- 3-cation-layer brookite TiO2(100) slab in vacuum, indexed with a = 9.2 Å, b = 5.4 Å, c = 5.1 Å, no adsorbates: HSE06 on r2SCAN+rVV10 geometries (remark: not checked against measurements; the k-mesh can miss a band edge) ionisation energy (face with the higher vacuum level) 9.13 eV, ionisation energy (face with the lower vacuum level) 8.95 eV, electron affinity (face with the higher vacuum level) 4.78 eV, electron affinity (face with the lower vacuum level) 4.59 eV, calculated band gap (counting any surface states) 4.36 eV
- a free-standing (110) film of 8 cation layers cut from polar orthorhombic (Pca21) HfO2, polar axis c, at +3% biaxial strain, bare: one-shot HSE06 on r2SCAN+rVV10 orbitals and geometries (remark: not checked against measurements; the k-mesh can miss a band edge) ionisation energy (mean of both faces) 6.89 eV, electron affinity (mean of both faces) 1.45 eV, calculated band gap (counting any surface states) 5.45 eV
- slab model of the tetragonal ZrO2 (110) surface (P42/nmc, free-standing, 6 cation layers), orientation given for a 3.6 × 3.6 × 5.2 Å bulk cell, each surface carrying 2 adsorbed NH3 per 26 Å²: one-shot HSE06 on r2SCAN+rVV10 orbitals and geometries (remark: not checked against measurements; it may have no barrier to the lower form; sensitive to the arrangement of H; only metastable; the k-mesh can miss a band edge) ionisation energy (mean of both faces) 5.67 eV, electron affinity (mean of both faces) 0.42 eV, calculated band gap (counting any surface states) 5.26 eV
- (11-20)-cut slab of B4 (wurtzite, P63mc) ZnO with 3 cationic layers and vacuum on both sides, before adsorption: one-shot HSE06 on r2SCAN+rVV10 orbitals and geometries (remark: not checked against measurements; the k-mesh can miss a band edge) ionisation energy (mean of both faces) 7.18 eV, electron affinity (mean of both faces) 3.91 eV, calculated band gap (counting any surface states) 3.28 eV